Ni6Y12Te in Im-3, no. 204 by r2SCAN => Y 4d projected DOS at the Fermi level (states/eV per Y atom) 0.93, Ni 3d projected DOS at the Fermi level (states/eV per Ni atom) 0.43, Te 5s projected DOS at the Fermi level (states/eV per Te atom) 0.071, Te 5p projected DOS at the Fermi level (states/eV per Te atom) 0.12
AlV4C2P in P-6m2, no. 187 by r2SCAN => V 3d projected DOS at the Fermi level (states/eV per V atom) 0.77, Al 3p projected DOS at the Fermi level (states/eV per Al atom) 0.079, C 2p projected DOS at the Fermi level (states/eV per C atom) 0.025, P 3p projected DOS at the Fermi level (states/eV per P atom) 0.041